Computed values

When the gas-phase reaction Lu(NEtMe)3 → Lu(NEtMe)2 + NEtMe is calculated with PBE0-D3(BJ), the Lu-N distance to the leaving ligand in the reactant is 2.117 Å, the total Wiberg-Mayer bond order to the leaving ligand is 0.90, the relaxed force constant of the bond that breaks is 231 N/m, the Bader charge on the leaving ligand in the reactant is -0.68 e and the electronic dissociation energy to unrelaxed fragments is 348 kJ/mol.